Calculated properties

Crystal; Space group; Case; Theory; Average distance between the defect B and its 3 neighbouring Si atoms in a supercell of 64 lattice sites sampled at a single k-point [Å]
diamond cubic Si; Fd-3m, no. 227; B_Si–Sb_Si complex, defect charge 0, point group C3v; HSE06 at r²SCAN's lattice; 2.076